At the EAM (force field) level, MgZr2Pt9 in P4/mmm (-1% biaxial strain in the (110) plane) shows a cell volume per atom of 16.9 Å³/atom. According to AM05, Mg4Pt3Zn in P4/mmm (remark: doubtful: it includes the strain energy of another functional's geometry) has a formation enthalpy of -0.62 eV per atom. At the LDA level, FePdB2 in Imma shows an electronic DOS in a window of about ±0.2 eV centered on the Fermi energy of 0.559 states/eV per atom, a spin polarization near E_F of -47.35 % and a maximum site-projected spin moment of 0.752 Bohr magnetons. At the r²SCAN level, chromium diboride in R-3m (+2.4% biaxial strain in the (10-10) plane, other dimensions held) shows a theoretical VBM–CBM gap of 0.00 eV. Measurements on unstrained CrB2 (P6/mmm) find a band gap of 0 eV (a metal, no gap).